Calculated properties

When an In atom (bonded to 6 O; 3.82 Å from the defect) at an O vacancy holding one H (charge -1; as H on metal; the missing O was bonded to 2 In and 1 Ga; nearest metals In at 1.8 Å, Ga at 2.1 Å, In at 2.4 Å, In at 3.5 Å and Ga at 3.5 Å) in non-crystalline InGaZnO4 formed by cooling at 270 kelvin per picosecond is calculated with HSE06 on r2SCAN geometries (remark: such values missed their lab check, which had only other elements; a learned potential made the glass; it may ionize in a larger cell; metals trap two of the electrons, and in HSE06 such forms are almost never as stable as charge +1), the ¹¹⁵In C_Q is 239 MHz.